protolysis reaction NbCl₅(g) + (CH₃)₃CNH₂(g) → Nb((CH₃)₃CNH)Cl₄(g) + HCl(g); ωB97X-D3(BJ); ΔS of reaction at 1 bar and 298 K: -15.6 J/(mol K); zero-point energy correction to the reaction enthalpy: -13.1 kJ/mol
methylated amorphous SiO₂ with 2.8 Si-CH₃/nm² and 1.4 OH/nm² (model of SiOCH), reaction [C5H9N2]* + RuO4 → [C5H9N2]O2RuO2* at a full inhibitor layer of 1,3-dimethylimidazol-2-ylidene (bound by IMe + H* → C5H9N2*; 0.7 per nm²), 1.45 nm² cell, gas at 10 Pa; transition-state theory on HSE06-D3(BJ)//r2SCAN+rVV10 (remark: not checked against measurements; a product has no bond to the surface, and might desorb; an unconfirmed saddle; one patch of a glass that a learned potential made; the product can fall back, so it assumes a further step that takes 1 s; the slab may have a lower form; with estimated vibrations); log10 of the net rate per site in s⁻¹ at 150 °C, for this reaction in the absence of competing ones: -2.3; log10 of the net rate per site in s⁻¹ at 250 °C, for this reaction in the absence of competing ones: -1.8; log10 of the net rate per site in s⁻¹ at 350 °C, for this reaction in the absence of competing ones: -1.4
Ga₂O₃ with an amorphous structure, O atom (neighbours Ga at 1.87 Å (which has 4 O), Ga at 1.88 Å (5 O), Ga at 1.89 Å (4 O); 2.4 Å from the defect) at an O vacancy (charge 0; the missing O was bonded to 4 Ga; nearest metals Ga at 1.5 Å, Ga at 1.8 Å, Ga at 2.3 Å, Ga at 2.3 Å and Ga at 3.4 Å), 1 eV broadening, energy scale calibrated to ZnO's measured peak; r2SCAN with half a core hole (remark: not checked against measurements; a learned potential made the glass); σ_peak (O K-edge absorption, 1st of 3 peaks): 1.17 Mb; peak absorption cross section at the oxygen K edge (2nd peak out of 3): 0.81 Mb; O K-edge XANES peak cross-section (peak 3 of 3): 0.65 Mb
oxygen-deficient Al-doped rutile TiO₂ (2 Ti-site Al and 1 O vacancy in 12 f.u.), lowest arrangement found, stress-free, space group Pm, the ideal rutile cell's axes a ≤ b; PBEsol on r2SCAN+rVV10 geometries (remark: not checked against measurements); average Born effective charge of Ti along the a axis: 5.56 e; average Born effective charge of Ti along the b axis: 5.56 e; average Born effective charge of Ti along the c axis: 7.06 e; average Born effective charge of Al along the a axis: 3.63 e; average Born effective charge of Al along the b axis: 3.63 e; average Born effective charge of Al along the c axis: 3.24 e
a-In–Ga–Zn–O with cation ratio In:Ga:Zn = 2:1:2, O atom (neighbours In at 2.03 Å (which has 4 O), In at 2.12 Å (5 O), In at 2.25 Å (5 O), In at 2.30 Å (6 O); 1.85 Å from the defect) at an O vacancy (charge +2; the missing O was bonded to 2 In and 1 Zn; nearest metals In at 2.3 Å, In at 2.4 Å, Zn at 2.8 Å, In at 2.8 Å and In at 3.1 Å); HSE06 on r2SCAN geometries (remark: such values missed their lab check; a learned potential made the glass); ¹⁷O quadrupole coupling constant (C_Q): -1.72 MHz; ηQ: 0.53
gas-phase dissociative electron attachment e⁻ + Pt(CO)2(NCMe) → Pt(CO)(NCMe)⁻ + CO, NCMe: acetonitrile; r2SCAN-D4//ωB97X-D3(BJ) (remark: not checked against measurements); thermochemical threshold at 0 K: 0.20 eV
gaseous SnMe3(OAc)⁻, doublet, rearranged, anion of: (acetato)trimethyltin; ωB97X-D3(BJ) (remark: the ion is at best metastable); zero-point vibrational energy (ZPVE): 4.247 eV
silicon-doped R3m InGaZnO₄ with a dopant concentration of 3.1×10²¹ cm⁻³ (25% of the zinc sites), crystal with Ga and Zn in separate layers, periodic array of neutral dopants, at the undoped r2SCAN lattice, no spin-orbit coupling; LAK on r2SCAN geometries (remark: not checked against measurements); calculated host bandgap before doping: 1.981 eV
the aqueous conversion of [La(NO3)(H2O)7]²⁺ (square antiprismatic, singlet, ligand bound by 1 O) to [La(NO3)(H2O)7]²⁺ (capped square antiprismatic, singlet, ligand bound by 2 O), ligand, in any protonation state: nitrate; LC-ωPBE-D3(BJ)/SMD//B3LYP-D4 with no outer waters (remark: not checked against measurements); standard-state Gibbs free energy change (25 °C): -9.1 kJ/mol
wurtzite GaN (P63mc), Ag on Ga's site, charge -2; hybrid DFT (HSE06); smallest eigenvalue of the on-site force-constant matrix of Ag: 6.1 eV/Å²; on-site force constant of Ag along the intermediate principal axis: 6.1 eV/Å²; on-site force constant of Ag along the stiffest direction: 7.6 eV/Å²
GaAs (F-43m) with 6.25% of the Ga atoms replaced by Mg (1.4×10²¹ cm⁻³), periodic array of neutral dopants, at the undoped r2SCAN lattice, no spin-orbit coupling; LAK on r2SCAN geometries (remark: not checked against measurements); doped-to-undoped band velocity ratio at the Fermi surface, corrected for supercell band folding: 0.92; spectral weight of the unfolded band at the Fermi surface: 88 %; site-projected band weight on Mg (Fermi surface): 1.2 %; fraction of the band on the replaced host atom prior to doping, at the Fermi surface: 1.8 %
amorphous solid Ir₈₀C₂₀, melt-quenched, atoms at rest; PBEsol + Kubo-Greenwood (remark: the same calculation in r2SCAN missed its lab check on glasses; some light atoms bonded to each other; not fully relaxed; a learned potential made the glass); ρ_res: 115 μΩ-cm
gas-phase reaction between TiF₄ and SiCl₃ yielding TiF₃ and SiCl₃F by abstraction; ωB97M-V//ωB97X-D3(BJ) (remark: this method missed its lab check on activation energies); activation enthalpy ΔH‡ at 298 K for the doublet pathway from isolated reactants: 32.5 kJ/mol
adsorbed Si₂H₆ on the silicon-terminated (111) surface of C54-phase TiSi₂ already bearing 8.8 bromine adatoms per square nanometer, 1.36 nm² cell; rev-vdW-DF2 (remark: the surface itself rearranges; the layer has a lower arrangement that the search missed; may include a further rebuilding of the surface; the layer is metastable); length of the longest Si-H bond within the adsorbed species: 1.50 Å; d_Si–Si of the adsorbed species: 2.35 Å
otherwise hydrogen-covered silicon (110) face, band of the Si-Cl stretch of Cl bonded to Si (mixed with the motion of the slab's own bonds; one mode per cell) at the reacting site after the step SiHCl3(g) → SiHCl2* + Cl* (at two bonded surface atoms (bare Si and bare Si)), 1.3 nm² cell; r2SCAN+rVV10 (remark: the product may have lower forms); mean bond length ⟨r⟩ of the stretching bonds: 2.085 Å; Cartesian interatomic force constant along the bond: 12.9 eV/Å²; portion of the band attributable to the stated motion: 70 %
polar orthorhombic HfO₂ (space group 29) with a cation-site Ti fraction of 6.25%, (111) film at -3% biaxial strain, one quasi-random Hf30Ti2O64 cell, single domain, axis 1 the long one and 3 along the polarization as counted from fluorite; DFT (PBEsol) (remark: not checked against measurements); effective piezoelectric coefficient d33,f of a clamped film along the film normal: -2.50 pm/V
H-passivated Si(001)-(2×1) with one C atom immediately below the reaction site, reaction Si3H8(g) + H* → SiH3* + Si2H6(g) (exchange with a surface group; the molecule's Si atom gives one of its own H atoms to the leaving group, and takes the surface's) at a surface Si atom, 2.36 nm² cell; ωB97M-V//r2SCAN+rVV10 with a CCSD(T) cluster correction (remark: not checked against measurements); E_ads before reaction (negative = bound): -0.60 eV; overall reaction energy, from separated reactants to separated products: -0.24 eV; reaction energy to the adsorbed product state, referenced to the separated reactants, before desorption: -0.50 eV; energy needed to release the adsorbed product into the gas phase: 0.26 eV
wurtzite Al₀.₇₅Sc₀.₂₅N alloyed with B at 4.17% of the cation sites, stress-free, one quasi-random Al34Sc12B2N48 cell, lowest unconstrained path found for polarization reversal in 48 formula units; DFT (PBEsol) (remark: not checked against measurements); barrier height for polarization switching: 62.5 meV per formula unit
Pt (Fm3̄m, cubic), free-standing 1.18 nm thick (100) film, 6 atomic layers, 300 K, current along [001]; r2SCAN on rescaled PBEsol geometries (remark: not checked against measurements); width-normalized ballistic conductance at ΔEF = -0.2 eV: 27.6 G₀/nm; width-normalized ballistic conductance at ΔEF = -0.1 eV: 25.6 G₀/nm; width-normalized ballistic conductance at ΔEF = +0.1 eV: 19.5 G₀/nm; width-normalized ballistic conductance at ΔEF = +0.2 eV: 18.5 G₀/nm
L12 Pt₃Ag (Pm3̄m, cubic), r2SCAN structure; LAK + Boltzmann transport with a constant mean free path (remark: the same calculation in r2SCAN missed its lab check); weak-field ordinary Hall coefficient at 295 K: -0.821 ×10⁻¹⁰ m³/C
gas-phase reaction HfMe3 → HfMe2 + Me; r2SCAN-D4//PBE0-D3(BJ) (remark: not checked against measurements); enthalpy of bond dissociation at 298 K: 304.3 kJ/mol
P42/nmc polymorph of HfO₂ with an overall cation-site Al occupancy of 12.5%, a compensating O-site vacancy fraction of 3.12% and the dopants ordered to fill contiguous cation planes one at a time, perpendicular to the polar polymorph's c axis, stress-free, Hf28Al4O62 cell; r2SCAN+rVV10 (remark: the tetragonal cell is distorted, and is tetragonal only on average); Z*(Al), mean: 3.16 e; Z*(Hf), mean: 5.07 e; Z*(O), mean: -2.49 e
cyclic adsorbate cyclo[C(CH₂CH₃)CH₂CHCHCHCH] on a Ru(101̄5) slab; rev-vdW-DF2; minimum adsorbate–surface H–Ru distance: 1.96 Å; minimum adsorbate–surface C–Ru distance: 2.16 Å; largest C-C bond length inside the adsorbate: 1.52 Å
dimerized (100) surface of Si₀.₅Ge₀.₅ with (2×1) periodicity and one hydrogen atom adsorbed on each dimer atom, O atom (in C5H9O2; bonded to H and C; donating an H bond to O) of reacted acetylacetone (enol) (turned into C5H9O2 (with H from the slab, on Si)), coverage 0.82 per nm²; PBEsol ΔSCF on r2SCAN+rVV10 geometries (remark: one random arrangement of the alloy; other products may be lower); oxygen 1s ionisation energy referred to the adsorbate-free surface's vacuum level after calibration against a single measured line: 537.35 eV